DFT results

1. M-phase (P21/c) Hf0.5Zr0.5O2 (111) film with 6 layers of metal ions and vacuum on both sides, Hf and Zr in alternate planes, bare, doped with 1 Ti for Hf per 49 Å² cell, dopants in the outermost cation layer: r²SCAN on r²SCAN+rVV10 geometries (remark: the same calculation in r2SCAN+rVV10 missed its lab check) ΔE_seg(Ti) referenced to the slab centre (favourable if < 0) -0.360 eV per Ti